transition-state theory on optB88-vdW//r2SCAN+rVV10 (no better than guessing on published processes) predicts that the initial uptake of MoCl5 after the inhibitor (dimethylamino)trimethylsilane (100 Pa; a full layer wherever it stays) on bare Mo(110) versus amorphous SiO2 with 4.1 OH per nm² (precursor at 10 Pa) (remark: r2SCAN+rVV10 missed its lab check on sticking probabilities; first steps on ideal surfaces, not a film's selectivity; one patch of a glass that a learned potential made; the slab has a lower form; this approach missed its lab check on selectivity; uptake on Mo(110) may be too high) has a base-10 logarithm of the uptake rate on Mo(110) relative to SiO₂ at 250 °C of 13.7.